DFT results

Task: estimate the r2SCAN result for Lu3ZrN4 (Cmmm).
Answer: bulk modulus 208 GPa

Task: estimate the r2SCAN result for Cd2PCl (I-42d).
Answer: bulk modulus 38 GPa

Q: What does r2SCAN give for NaScSi (P4/nmm)?
A: The bulk modulus is 34 GPa.

Q: What does r²SCAN+U+rVV10 give for Rb2CuScCl6 (Fm-3m)?
A: The bulk modulus is 39 GPa.

Q: What does r²SCAN+rVV10 give for MgZnGe2As4 (I-4)?
A: The bulk modulus is 66 GPa.

Task: estimate the r2SCAN result for Hf6Fe16Ga7 (I4/mmm).
Answer: bulk modulus 138 GPa

Task: estimate the r2SCAN result for Hf2ZrB4C (R-3m).
Answer: bulk modulus 245 GPa

Q: What does r²SCAN+rVV10 give for BeCl2 (beryllium dichloride) (P42/nmc)?
A: The bulk modulus is 27 GPa.